Computed values

We ran derived from G₀W₀@r²SCAN on 1T-SnSeS and found that its calculated absolute difference between the G0W0 band gap and 0.95 eV is 0.86 eV. We ran DFT (PBEsol) on KCu4As2 (#166) and found that its smallest unscreened plasma frequency for any polarisation direction is 0.53 eV, its ω_p (maximum over directions) is 4.96 eV, its √⟨v_F²⟩ is 6.08 10⁵ m/s, its ρ_0λ is 20.0 10⁻¹⁶ Ω m², its ρ_0λ along the optimal transport axis is 13.4 10⁻¹⁶ Ω m² and its highest ρλ among the transport axes is 769.8 10⁻¹⁶ Ω m². When Li2TiH6 (#189) is calculated with r2SCAN meta-GGA, the calculated E_gap is 2.88 eV. When LuGe3 (#63) is calculated with r²SCAN+rVV10, for the best-conducting or the mean polarisation, the ħω_p of the lowest plasmon (most conductive polarisation or polarisation average) is 16.89 eV. When HoCuS2 (P3m1) (temperature: 300, carriers: holes, doping: 19) is calculated with r2SCAN meta-GGA, the hole mobility μ_h at room temperature along the second-highest-mobility axis (AMSET) is 54 cm2/V·s, the fraction of hole scattering due to polar phonons in the pure crystal at room temperature is 96 %, the hole drift mobility μ computed using AMSET at a carrier density of 10¹⁹ cm⁻³ and 300 K is 54 cm2/V·s, the AMSET electrical conductivity at room temperature for a hole concentration of 10¹⁹ cm⁻³ is 86 S/cm, the maximum p-type thermoelectric figure of merit at room temperature (assumed κ_L) is 0.40 and the valence-band deformation potential is 1.0 eV. We ran r2SCAN meta-GGA on YZn2Ga6P8 (#166) and found that its E_f is -0.59 eV atom⁻¹. When KTmS2 (#166) (temperature: 300) is calculated with r2SCAN meta-GGA, the lattice thermal conductivity along the most conductive direction at room temperature (BTE, r2SCAN) is 6.03 W/mK, the isotopically pure average lattice thermal conductivity at room temperature (r2SCAN, BTE) is 4.98 W/mK, the fractional four-phonon contribution to the inverse lifetime of heat-carrying phonons at room temperature from Boltzmann transport theory at the r2SCAN level is 7 % and the r2SCAN BTE mean free path Λ_50 at 50% thermal conductivity accumulation at room temperature is 27.3 nm. When Hg2SO4 (P1) is calculated with r²SCAN+rVV10, the calculated density is 7.22 g/cm^3 and the atomization energy per atom is 3.32 eV atom⁻¹. We ran HSE06 hybrid DFT on Lu3AlO6 (#148) and found that its calculated direct band gap is 6.31 eV. We ran r²SCAN+rVV10 on Sc2Re2C3 (C2/m) and found that its E_f is -0.39 eV atom⁻¹. When Rb2K2CdP2 (#166) is calculated with r²SCAN+rVV10, the calculated density is 2.67 g/cm^3, the formation energy ΔE_cp relative to the most competing phases is 1 meV atom⁻¹ and the atomization energy per atom is 2.15 eV atom⁻¹. We ran r2SCAN meta-GGA on CaAsO2Cl (#11) and found that its calculated Kane parameter E_p for the transition across the lowest direct bandgap is 0.26 eV.